Simulation summary

compound, symmetry, functional, result
RbCdIrCl6, "P312, trigonal", r2SCAN+rVV10, NN Ir–Cl separation 2.35 Å; NN Cd–Cl separation 2.63 Å; NN Rb–Cl separation 3.23 Å
Y6P2Se3S, "C2/m, monoclinic", r²SCAN, NN Y–P separation 2.73 Å; NN Y–S separation 2.78 Å; NN Y–Se separation 2.93 Å